DFT results

Task: estimate the revTPSS result for a (112̄0)-oriented surface of AgF₂H in R3̄m (t_film = 9.2 Å) (remark: doubtful: it includes the strain energy of another functional's geometry).
Answer: E_surf 0.15 J/m2

Q: What does r²SCAN give for a (110)-oriented surface of VCr₂Mn in F4̄3m (t_film = 8.0 Å) (remark: doubtful: the run may have ended in a false, metastable or unconverged electronic or spin state)?
A: The work function is 4.66 eV.

Q: What does DFT-LDA give for Ga-site Cd (Cd_Ga) in Y₃NiIn₂Ga₃ in P31m (substituted fraction x = 1/9) (remark: doubtful: it includes the strain energy of another functional's geometry)?
A: The substitution energy is 0.39 eV.

Q: What does r²SCAN give for a neutral Ca vacancy (V_Ca) in CaZn₄Ge₃ in P4/mmm (32-atom simulation cell)?
A: The electronic density of states near the Fermi level (within about 0.4 eV) is 0.199 states/eV per atom.

Q: What does HSE give for a neutral In vacancy (site 1 of 2) in TlIn4I5 in Immm (30-atom cell)?
A: The calculated largest spacing between adjacent energy levels near the Fermi level is 1.912 eV and the calculated energy separation between the highest filled and lowest empty states is 0.000 eV.

Task: estimate the r²SCAN result for Zr₃RuO in Cmcm (remark: without LO-TO splitting).
Answer: highest phonon wavenumber at q = 0 (without LO–TO splitting) 390 1/cm

Q: What does HISS+SOC give for Sr₂Ca₂SbBiO in I4mm?
A: The electron effective mass is 0.22 m_e.

Task: estimate the HSE result for NiAu₄Zn₃ in P4/mmm.
Answer: electronic density of states near the Fermi level (within about 0.2 eV) 0.292 states/eV per atom

Q: What does SevenNet-0 (machine-learned potential) give for a neutral Sc-on-Pd antisite in ScPdP in P31m (27-atom cell, from the pure elements)?
A: The formation energy is 0.12 eV.

Q: What does HSE give for Mn₄Al₃Zn in I4/mmm?
A: The calculated band gap Eg is 0.00 eV.

Q: What does HISS give for a (100)-oriented surface of LaRhNiP₂ in P4/nmm (t_film = 12.2 Å) (remark: doubtful: it includes the strain energy of another functional's geometry)?
A: The E_surf is 1.03 J/m2.

Q: What does r²SCAN give for Ca₂LaTaO₆ in C2/m?
A: The mh* (harmonic average over directions) is 2.275 m_e.

Task: estimate the HSE result for W2Rh3Zn in P4/mmm.
Answer: calculated band gap Eg 0.00 eV

Task: estimate the PET-MAD-S 1.6 (machine-learned potential) result for Ta₂NbW₉ in Immm.
Answer: formation energy per atom -0.06 eV per atom

Task: estimate the BEEF-vdW result for Zr₅RhZn₄ in P4/mmm (remark: doubtful: it includes the strain energy of another functional's geometry).
Answer: formation energy per atom -0.37 eV per atom

Task: estimate the GGA-PBEsol result for a (101)-oriented surface of Zr₄IrPt in P4/mcc (t_film = 8.4 Å).
Answer: calculated band gap Eg 0.00 eV

Q: What does GGA-PBEsol give for RhInBi in F4̄3m (remark: without LO-TO splitting)?
A: The highest phonon wavenumber at q = 0 (without LO–TO splitting) is 144 1/cm.

Q: What does r²SCAN give for SrCuSi₂ in P2₁/m?
A: The electronic density of states near the Fermi level (within about 0.4 eV) is 0.269 states/eV per atom.

Q: What does HISS+SOC give for a (010)-oriented surface of SrGaP in Pnma (t_film = 9.1 Å) (remark: doubtful: it includes the strain energy of another functional's geometry)?
A: The E_surf is 0.89 J/m2.

Task: estimate the GGA-PBEsol result for a (001)-oriented surface of YbAuIn₂ in Cmcm (t_film = 3.8 Å).
Answer: average nearest-neighbor distance 2.907 Å, film thickness (nucleus to nucleus) 3.065 Å and minimum interatomic distance 2.849 Å

Task: estimate the BEEF-vdW result for a (100) slab of Pd₇Ni₅ (approx. thickness 11 Å, Au instead of the outermost Ni).
Answer: total magnetic moment per atom 0.41 μ_B/atom

Task: estimate the GGA-PBEsol result for a (010)-oriented surface of MgCd₃S₃Se in Cm (t_film = 10.3 Å).
Answer: E_surf 0.45 J/m2

Task: estimate the GGA-PBEsol result for a (010)-oriented surface of Rb₂Se₅ in C2/m (t_film = 21.2 Å).
Answer: E_surf 0.26 J/m2

Q: What does r²SCAN give for N substituting for C (site 5 of 5) in SiC in P3m1 (1 in 20)?
A: The substitution energy is 0.21 eV.

Task: estimate the r²SCAN result for a neutral N vacancy (V_N) (site 2 of 8) in HfTa₂Nb₅N₈ in P1 (32-atom simulation cell).
Answer: electronic density of states near the Fermi level (within about 0.4 eV) 0.258 states/eV per atom

Task: estimate the HISS result for a neutral Au antisite on the Ag site (Au_Ag) (site 1 of 2) in PdAuAg₆ in P6̄m2 (24-atom simulation cell).
Answer: electronic density of states near the Fermi level (within about 0.4 eV) 0.225 states/eV per atom

Task: estimate the HSE result for a (101)-oriented surface of Zr₅Mo in P4/mmm (t_film = 6.4 Å) (remark: doubtful: it includes the strain energy of another functional's geometry).
Answer: E_surf 1.83 J/m2

Task: estimate the r²SCAN result for a neutral Sr vacancy (V_Sr) (8-fold site) in Sr₂AlGeAs in P1̄ (30-atom simulation cell, with respect to the elemental phases).
Answer: formation energy 3.73 eV

Q: What does AM05 give for CuNiZn2Si in P2/m (remark: doubtful)?
A: The electronic density of states near the Fermi level (within about 0.4 eV) is 0.260 states/eV per atom.

Q: What does HSE give for Zr₂VCo₃ in R3̄m?
A: The calculated band gap Eg is 0.00 eV.

Q: What does PET-OMat-S (machine-learned potential) give for InGa₃P₃Sb in P3m1?
A: The wavenumber of the lowest-lying optical phonon at the Brillouin zone centre (negative if imaginary) is 32.44 1/cm.

Task: estimate the r²SCAN result for Bi substituting for Te (site 3 of 3) in a sheet of Sb4STe5 (1 in 10) (remark: doubtful: this method may have relaxed the cell to another structure than the given one).
Answer: work function 4.99 eV